Simulation summary

Co2NiPt9 (P4/mmm, tetragonal) / r2SCAN / density of states at the Fermi level with spin-orbit coupling 1.06 per eV per atom / cohesive energy per atom with spin-orbit coupling (SOC) 5.12 eV atom⁻¹
Ba2InSn3 (Cm, monoclinic) / r2SCAN / intraband plasma frequency 2.88 eV / root-mean-square Fermi velocity 5.18 ×10⁵ m/s / figure of merit ρ_0λ 31.8 ×10⁻¹⁶ Ω m² / minimum plasma energy ħω_p 2.65 eV / maximum plasma frequency 3.01 eV / ρλ product along the best axis 29.5 ×10⁻¹⁶ Ω m²
Y7InSe5 (Cmcm) / r2SCAN+rVV10 / occupation n_4d per Y atom 2.1 / occupied Y 4d band center relative to the Fermi level -2.97 eV / occupation n_5s per In atom 1.2 / occupied In 5s band center relative to the Fermi level -5.68 eV / occupation n_5p per In atom 2.6 / occupied In 5p band center relative to the Fermi level -1.66 eV
Ga3Rh4Si (I4/mmm, tetragonal) / r2SCAN / occupation n_3p per Si atom 2.5 / occupied Si 3p band center relative to the Fermi level -5.34 eV
As2Bi3TeY6 (C2/m, monoclinic) / r2SCAN+rVV10 / mean net atomic charge of Y from Bader analysis 1.74 e / mean net atomic charge of Bi from Bader analysis -1.69 e / mean net atomic charge of As from Bader analysis -1.94 e / mean net atomic charge of Te from Bader analysis -1.46 e
C18H14Cl2N2O2 (P-1, triclinic) / r2SCAN+rVV10 / C–Cl nearest-neighbor distance 1.73 Å
Mg2PdRh2Sc5 (P4/mbm, tetragonal) / r2SCAN / average QTAIM atomic volume of Sc 13.4 Å3 / average QTAIM atomic volume of Mg 16.3 Å3 / average QTAIM atomic volume of Rh 36.4 Å3 / average QTAIM atomic volume of Pd 32.9 Å3
Ba2NSbZn (P2_1/m, monoclinic) / r2SCAN+rVV10 / average QTAIM atomic volume of Ba 28.5 Å3 / average QTAIM atomic volume of Zn 18.3 Å3 / average QTAIM atomic volume of Sb 46.6 Å3 / average QTAIM atomic volume of N 19.4 Å3
K2O2 (Cmce, orthorhombic) / r2SCAN / O quadrupolar coupling constant C_Q (absolute value) 18.5 MHz / O NQR frequency ν_NQR (highest line) 5.55 MHz
C11H15BF2 (P-1, triclinic) / r2SCAN+rVV10 / elastic tensor component C45 -2.0 GPa / elastic tensor component C46 -4.3 GPa / elastic tensor component C56 -1.6 GPa
F11LiOV3 (P2_1, monoclinic) / r2SCAN+U+rVV10 / V–O nearest-neighbor distance 1.69 Å / V–F nearest-neighbor distance 1.71 Å / Li–F nearest-neighbor distance 1.85 Å
Ir3Mn (Pmmm, orthorhombic) / r2SCAN / partial DOS of Mn 3d states at E_F per eV and Mn atom 0.49 / partial DOS of Ir 5d states at E_F per eV and Ir atom 0.73